Computed values

With r2SCAN+rVV10, we obtain for intermetallic Ca3PdSn3Bi2 (space group No. 189) a reflectance at 450 nm of 54 %, a reflectance at 550 nm of 50 %, a reflectance at 633 nm of 47 % and a reflectance at 650 nm of 46 %.

Calculations on the barium zinc tantalum oxide Ba2ZnTaO6 (space group No. 225) with r2SCAN yield a reflectance at 450 nm of 8 %, a reflectance at 550 nm of 4 %, a reflectance at 633 nm of 1 % and a reflectance at 650 nm of 2 %.

Calculations on intermetallic NiPt3Al4 (space group No. 146) with r2SCAN yield a reflectance at 450 nm of 50 %, a reflectance at 550 nm of 44 %, a reflectance at 633 nm of 49 % and a reflectance at 650 nm of 51 %.

Calculations on the calcium scandium boride CaScB12 (space group No. 123) with r2SCAN yield a reflectance at 450 nm of 32 %, a reflectance at 550 nm of 32 %, a reflectance at 633 nm of 30 % and a reflectance at 650 nm of 29 %.

With r2SCAN, we obtain for SrCa2Pd9 (space group R-3m) a reflectance at 450 nm of 52 %, a reflectance at 550 nm of 59 %, a reflectance at 633 nm of 61 % and a reflectance at 650 nm of 61 %.

With r2SCAN, we obtain for intermetallic Sc2MgIr2 (space group No. 71) a reflectance at 450 nm of 46 %, a reflectance at 550 nm of 49 %, a reflectance at 633 nm of 49 % and a reflectance at 650 nm of 49 %.

With r2SCAN+rVV10, we obtain for the tin bismuth arsenide SnBiAs2 (space group No. 166) a reflectance at 450 nm of 87 %, a reflectance at 550 nm of 85 %, a reflectance at 633 nm of 84 % and a reflectance at 650 nm of 83 %.

With r2SCAN, we obtain for YCu2As2O4Se2 (space group No. 12) a reflectance at 450 nm of 28 %, a reflectance at 550 nm of 30 %, a reflectance at 633 nm of 28 % and a reflectance at 650 nm of 27 %.

With r2SCAN+rVV10, we obtain for the cobalt platinum telluride CoPt2Te6 (space group No. 162) a reflectance at 450 nm of 58 %, a reflectance at 550 nm of 58 %, a reflectance at 633 nm of 57 % and a reflectance at 650 nm of 57 %.

Calculations on the calcium scandium sulfide CaSc2S3 (space group No. 164) with r2SCAN yield a reflectance at 450 nm of 8 %, a reflectance at 550 nm of 44 %, a reflectance at 633 nm of 67 % and a reflectance at 650 nm of 69 %.

With r2SCAN, we obtain for intermetallic Sc2Mg5Zn (space group No. 38) a reflectance at 450 nm of 51 %, a reflectance at 550 nm of 61 %, a reflectance at 633 nm of 63 % and a reflectance at 650 nm of 63 %.

With r2SCAN, we obtain for intermetallic MgZnGa2 (space group No. 123) a reflectance at 450 nm of 86 %, a reflectance at 550 nm of 86 %, a reflectance at 633 nm of 84 % and a reflectance at 650 nm of 85 %.